formula	space group	case	theory	nearest Cl–Mo separation [Å]	off-centre shift of chlorine relative to its lattice site [Å]
cubic Mo (molybdenum)	No. 229	substitutional Ti-Cl pair (both on Mo sites), 108-site cell, d_pair = 2.60 Å, site-to-site distance 3.15 Å, 4 host neighbors in common	r²SCAN	2.47	0.60